| crystal | symmetry | method | result |
|---|---|---|---|
| orthorhombic CoNiSn3 | Pnma | r²SCAN | density 8.52 g/cm³; energy above competing phases 63 meV/atom; cohesive energy 3.82 eV/atom; states at Fermi level 0.42 per eV per atom |
| monoclinic Bi4Rh3 | C2/m | r2SCAN+rVV10 | density 12.31 g/cm³; cohesive energy 4.13 eV/atom; states at Fermi level 0.47 per eV per atom |
| TlGa2(BO3)3 | P-62c | r2SCAN+rVV10 | density 6.07 g/cm³; energy above competing phases 28 meV/atom; cohesive energy 5.66 eV/atom |
| hexagonal Nb6O25Sr10 | P-6 | r2SCAN+rVV10 | density 4.32 g/cm³; energy above competing phases 108 meV/atom; cohesive energy 6.35 eV/atom |